DFT results

DFT (r2SCAN) gives Fe2Ir2Al in I4/mmm a density of 13.14 g cm⁻³, a ΔE vs. competing phases of 4 meV/atom, a cohesive energy (E_coh) of 5.95 eV/atom and a DOS at EF of 0.30 per eV per atom. DFT (PBE) predicts that NbWSi in Pnma has a density of 10.74 g cm⁻³, a ΔE vs. competing phases of 24 meV/atom, a cohesive energy (E_coh) of 7.06 eV/atom and a DOS at EF of 0.64 per eV per atom. DFT (r2SCAN) predicts that Cs2MgSi4 in F-43m has a density of 3.11 g cm⁻³, a ΔE vs. competing phases of 16 meV/atom and a cohesive energy (E_coh) of 3.23 eV/atom. r2SCAN+rVV10 predicts that orthorhombic perovskite BiInO3 in Pna21 has a density of 8.87 g cm⁻³, a ΔE vs. competing phases of 20 meV/atom and a cohesive energy (E_coh) of 4.36 eV/atom. DFT (r2SCAN) gives Li2SrCa2O4 in P63/mmc a density of 3.60 g cm⁻³, a ΔE vs. competing phases of 47 meV/atom and a cohesive energy (E_coh) of 4.98 eV/atom. r2SCAN+rVV10 gives CaTiIrO6 in P21 a density of 5.84 g cm⁻³, a ΔE vs. competing phases of 92 meV/atom, a cohesive energy (E_coh) of 5.73 eV/atom and a DOS at EF of 0.13 per eV per atom. r2SCAN+rVV10 predicts that KPdSbO5 in C2/m has a density of 4.61 g cm⁻³, a ΔE vs. competing phases of 53 meV/atom and a cohesive energy (E_coh) of 4.09 eV/atom. DFT (PBE) gives WBe in Pm-3m a density of 13.22 g cm⁻³, a ΔE vs. competing phases of 559 meV/atom, a cohesive energy (E_coh) of 5.73 eV/atom and a DOS at EF of 0.78 per eV per atom. DFT (PBE) gives RbNbCl6 in C2/c a density of 2.29 g cm⁻³, a ΔE vs. competing phases of -24 meV/atom and a cohesive energy (E_coh) of 3.59 eV/atom. DFT (r2SCAN) gives LaMnGa in P-62m a density of 6.20 g cm⁻³, a cohesive energy (E_coh) of 3.74 eV/atom and a DOS at EF of 0.507 per eV per atom. DFT (r2SCAN) predicts that Ni7Rh4H4 in I4/mmm has a density of 9.99 g cm⁻³, a ΔE vs. competing phases of 45 meV/atom, a cohesive energy (E_coh) of 4.21 eV/atom and a DOS at EF of 0.80 per eV per atom. r2SCAN+rVV10 predicts that Cs2AuBr4 in Cmmm has a density of 4.92 g cm⁻³, a ΔE vs. competing phases of 45 meV/atom and a cohesive energy (E_coh) of 2.89 eV/atom. DFT (r2SCAN) predicts that Fe2Co2RhIr3 in P-6m2 has a density of 14.55 g cm⁻³, a ΔE vs. competing phases of 96 meV/atom, a cohesive energy (E_coh) of 5.73 eV/atom and a DOS at EF of 0.81 per eV per atom. r2SCAN+U predicts that CsCoO2 in C2/c has a density of 5.14 g cm⁻³. In experiments on PbV2O6 (Pnma), the density is 5.88 g/cm³. r2SCAN+rVV10 gives PbV2O6 in C2/c a density of 6.10 g cm⁻³, a ΔE vs. competing phases of 39 meV/atom and a cohesive energy (E_coh) of 5.64 eV/atom. DFT (PBE) gives NbO2I in Pnma a density of 4.82 g cm⁻³, a ΔE vs. competing phases of -4 meV/atom and a cohesive energy (E_coh) of 5.64 eV/atom.